amorphous InGaZnO4 (cooled at 270 K/ps), O atom (bonded to 1 In and 2 Ga; to 2 In and 2 Ga without the defect; 3.88 Å from the defect) at an O vacancy holding one H (charge -1; as H on metal; the missing O was bonded to 1 In, 1 Ga and 2 Zn; nearest metals Ga at 1.9 Å, Zn at 2.4 Å, Zn at 2.5 Å, In at 2.9 Å and Ga at 3.4 Å) by HSE06 on r²SCAN geometries (remark: such values missed their lab check; a learned potential made the glass; it may ionize in a larger cell; metals trap two of the electrons, and in HSE06 such forms are almost never as stable as charge +1) => ¹⁷O quadrupolar coupling constant C_Q 4.79 MHz